Simulation summary

formula & symmetry & system & theory & remark & result \\
\hline
sinoite (disilicon dinitride oxide) & - & P-P pair (P_Si–P_Si), charge -2, C1 symmetry, local vibrational mode: the 2nd highest of 2, mostly of atoms other than the defect's P, in a phonon gap & PBEsol at r2SCAN's lattice & its lab check passed, but had no case like this & harmonic wavenumber 808 cm-1 \\
thermal-mode ALD Ni on Ni(111) (precursor: NiCl2, co-reactant: SiH(CH3)3) & - & doses: 10 Pa for 2 s then 100 Pa for 10 s, with 5 s purges & a mean-field microkinetic model on RPBE//rev-vdW-DF2 (worse than guessing on published processes) & this model missed its lab check; growth may be false or begin too cold, as the functionals may put it too far downhill; saturation is unsure, as dense layers rebuild the surface; no growth of Ni, with solid C favoured & net Ni growth per cycle (200 °C) 0.045 atoms/nm² \\
gaseous IrO2H2 & - & name: dihydridodioxoiridium & binary-encounter-Bethe (BEB) theory on Hartree-Fock orbitals with an ωB97M-V threshold & not checked against measurements; its ionization threshold is unsure & total electron-impact ionization cross section at 10 eV 0.00745 Å²; total electron-impact ionization cross section at 12 eV 0.156 Å² \\
HfO2 (hafnium oxide) & No. 29 & H-Sc pair (H_i–Sc_Hf), charge -1, spin 1/2, about C1 symmetry, nucleus: Sc with 7 O at 2.11 to 2.31 Å and 1 H at 2.39 Å, part of the defect, 2.39 Å from the atom with the most spin & r2SCAN on HSE06 geometries & this charge is never the stable one; the electron may be partly the host's own & net spin on the atom (in its Voronoi cell) 0.005 electrons \\
α-alumina & No. 167 & Si in an interstitial position (Si_i), defect charge +2, conc. 1E20 cm-3, w/o free-carrier scattering, directional avg. & HSE06 (partly with r2SCAN force constants) + T-matrix and Boltzmann transport & the same calculation in r2SCAN missed its lab check on dopants that give free carriers; the defect's scattering is probably a little low & lattice thermal conductivity at 200 K 38.1 W/(m K); lattice thermal conductivity at 400 K 18.7 W/(m K); lattice thermal conductivity at 600 K 13.2 W/(m K) \\
glassy Ga2O3 & - & Ga atom (bonded to 5 O; to 6 O without the defect; 3.64 Å from the defect) at interstitial H (charge -1; as a hydroxyl; nearest metals Ga at 2.5 Å, Ga at 2.6 Å, Ga at 2.9 Å, Ga at 3.2 Å and Ga at 3.2 Å) & LAK on r2SCAN geometries & such values missed their lab check; a learned potential made the glass; it may ionize in a larger cell; metals trap two of the electrons & quadrupole coupling C_Q of ⁷¹Ga 18.0 MHz \\
MoP & P-6m2 & Hf migration by the vacancy mechanism, on Mo's site, paired with a vacancy of Mo & r2SCAN & a structure wasn't relaxed in its final electronic state & Bader charge of Hf (at the transition state) 1.66 e; magnetic moment of Hf (at the transition state) 0.02 μB; relaxation volume (at the transition state) 10.6 Å³; shortest Hf-P distance (at the transition state) 2.51 Å; shortest Hf-Mo distance (at the transition state) 3.19 Å \\
RuAl (ruthenium aluminide) & No. 221 & atomic O_ads on the (110) face, unreconstructed vicinal (5 4 -1) surface, steps along [1-11], 10.9 Å terraces, one O per 10.3 Å of step, O at the step bonded to 1 step-edge Al, 1 terrace Al and 1 step-edge Ru & r2SCAN+rVV10 on rescaled PBEsol geometries & not checked against measurements; run without spin, though a magnetic state may lie lower & energy relative to its best terrace site 0.09 eV \\
Ga vacancy with added 2 H near the interface of SiO2 on the polar faces of GaN & - & 3.3 Å inside GaN from interface 1, SiO2/GaN on the (0001) Ga face & HSE06 & one site in one model; not checked against measurements & passivation reaction energy (negative if exothermic) exchanging atoms with H2 molecules (Fermi level at mid-gap of GaN) -5.20 eV \\
wurtzite aluminum nitride & - & Al antisite on the N site (Al_N), net magnetization 3 μB (q = +1), 2 μB (q = 0) & r2SCAN & this method missed its lab check & transition level above valence band (+1/0) 2.99 eV; transition level below conduction band (+1/0) 1.92 eV \\
a free-standing (-111) film of 6 cation layers cut from monoclinic (P21/c) ZrO2 & - & with 2 H2O taken up on each face, doped with 2 Y for Zr and 1 O vacancy per 44 Å² cell, dopants in the middle layers & one-shot HSE06 on r2SCAN+rVV10 orbitals and geometries & not checked against measurements; sensitive to the arrangement of H; the k-mesh can miss a band edge & ionisation energy (face with the higher vacuum level) 7.40 eV; ionisation energy (face with the lower vacuum level) 6.96 eV; electron affinity (face with the higher vacuum level) 2.35 eV; electron affinity (face with the lower vacuum level) 1.91 eV; theoretical band gap (counting any surface states) 5.0 eV \\
F_O defect in a-In-Ga-Zn-O with a cation ratio of In:Ga:Zn = 10:1:1 & - & O site, first-shell In at 2.09, 2.15, 2.26 and 2.42 Å in the undefected cell & DD-PBE0 & a learned potential made the glass; not checked against measurements; one site in one model & Fermi level, counted upwards from the conduction band minimum, at which the ion takes two electrons and parts into a neutral O vacancy and a distant ion (charge +1) 0.45 eV \\
elementary step CHCHCHC* + O* → CCHCHC* + OH* on Rh(100) & - & - & harmonic transition-state theory on RPBE//rev-vdW-DF2 & - & log10 of the forward rate constant in s⁻¹ (200 °C, per site at unit coverages) 4.8; log10 of the forward rate constant in s⁻¹ (300 °C, per site at unit coverages) 6.2; log10 of the forward rate constant in s⁻¹ (400 °C, per site at unit coverages) 7.2; log10 of the backward rate constant in s⁻¹ (300 °C, per site at unit coverages) 1.9 \\
HfZrO4 & Pc & Al on Hf's site next to Ti on Hf's site, polar orthorhombic phase, Hf and Zr in alternate (001) planes, charge 0, spin 1/2, about C1 symmetry, nucleus: Zr with 7 O at 2.05 to 2.34 Å, 3.57 Å from the atom with the most spin & DD-PBE0 on HSE06 geometries & a lower, rearranged state exists & quadrupole coupling eQVzz/h of ⁹¹Zr -27.8 MHz; net spin on the atom (in its Voronoi cell) -0.001 electrons \\
rupture of the Si–O linkage of Si(OH)3–OSi(CH3)3 by aqueous HF, as a cluster model of a silylated oxide or low-k film & - & explicit solvation by 3 further H2O, 1 mol dm⁻³ etchant, by an associative mechanism & ωB97M-V/SMD//B3LYP-D4 & this method missed its lab check & electronic energy of the reactant complex relative to the separated reactants -38.7 kJ/mol; electronic energy of the first transition state relative to the separated reactants (Si-F forms and 2 H transfers) -2.6 kJ/mol; electronic energy of the first intermediate relative to the separated reactants (adduct) -22.5 kJ/mol; electronic energy of the second transition state relative to the separated reactants (H transfer) -22.1 kJ/mol; electronic energy of the second intermediate relative to the separated reactants (adduct) -34.0 kJ/mol; electronic energy of the third transition state relative to the separated reactants (Si-O breaks) -28.0 kJ/mol \\
regular Si atom (as a self-trapping site) near the interface of SiO2 on the polar faces of 4H-SiC & - & 4H-SiC(000-1)/a-SiO2, C face, interface 2, 5.3 Å into a-SiO2, site coordinated by 4 O & HISS & one site in one model; shallow levels aren't counted & stable charge across the gap of 4H-SiC 0.00 e \\